Within HSE06, the Zr<sub>2</sub>Pt<sub>2</sub>Ga (100) surface (space group C2/c) (17.7-Å-thick slab) (remark: doubtful: it includes the strain energy of another functional's geometry) is found to have a γ<sub>surf</sub> of 2.00 J/m².

Within r²SCAN+D3(BJ), the (100) facet of Be<sub>4</sub>B (tetraberyllium boride) (space group P4/nmm) (6.7-Å-thick slab) is found to have a work function of 4.71 eV.

MnCoFe<sub>4</sub>Pt<sub>2</sub>Pd<sub>2</sub>Ni<sub>2</sub> (space group Pm) was studied in HSE06, where its N(E) within ~0.4 eV of E<sub>F</sub> equals 0.330 states/eV per atom, its spin polarisation near the Fermi level equals -31.73 % and its max. atomic spin moment m<sub>s</sub> equals 3.929 μ_B.

Within HISS, the (110) facet of InNbO<sub>4</sub> (indium niobate) (space group C2/m) (11.1-Å-thick slab) is found to have a calculated energy band gap of 5.81 eV.

Within EV93, a substitutional Ir impurity at the Ti site in ilmenite-type zinc metatitanate (space group R-3) (1 in every 8 substituted) is found to have a net spin magnetization integrated over the cell of 0.999 μ_B and a max. atomic spin moment m<sub>s</sub> of 0.651 μ_B.

the PdCu<sub>4</sub> (010) surface (space group C2/m) (3.7-Å-thick slab) was studied in LDA, where its calculated energy band gap equals 0.00 eV.

Within PBEsol, the (001) surface of InAlSe2 (space group C2/c) (17.2 Å film) is found to have a valence band maximum below the vacuum level of 4.53 eV.

A substitutional I impurity at the Br site in Ag<sub>3</sub>Br<sub>2</sub>Cl<sub>2</sub> (space group P-1) (1 in every 10 substituted) was studied in r2SCAN, where its N(E) within ~0.4 eV of E<sub>F</sub> equals 0.407 states/eV per atom.

Within PBEsol, a (100) film of CsBi2F7 (about 7 Å thick (on the ordered crystal's own axes), with Cl for the outermost F) is found to have a nearest-neighbor distance averaged over all atoms of 2.429 Å, a thickness between the outermost atoms of 7.650 Å and a nearest-neighbour distance from a substitution site to the rest of the slab of 2.552 Å.

Within HSE06, a neutral H interstitial in RaGa2SiSe6 (space group P1) (30-atom cell, from the pure elements) (remark: doubtful: it includes the strain energy of another functional's geometry) is found to have a defect formation energy of 2.29 eV.

Within r²SCAN+rVV10, a neutral native Mg interstitial in MgAl<sub>4</sub>O<sub>7</sub> (space group C2/c) (48-atom simulation cell) is found to have a calculated maximum gap around the Fermi energy of 3.534 eV and a calculated E<sub>LUMO</sub> − E<sub>HOMO</sub> of 1.610 eV.

Within LDA, a substitutional Si impurity at the As site in K<sub>2</sub>CaMgAs<sub>2</sub> (space group P-4m2) (1 in every 8 substituted) (remark: doubtful: it includes the strain energy of another functional's geometry) is found to have a substitution energy E<sub>sub</sub> of 2.66 eV.